DFT results

- spinel Lu2MnSe4, Se-site S, with 6.25% sulfur: BEEF-vdW total spin magnetic moment of the cell 20 μ_B, maximum spin magnetic moment on a single atom 4.284 μ_B
- La3MnAlS7 in P63, no. 173, Mn-site Zn, 1-in-4 replacement: r2SCAN meta-GGA (remark: not the ground state) total spin magnetic moment of the cell 15 μ_B, maximum spin magnetic moment on a single atom 4.400 μ_B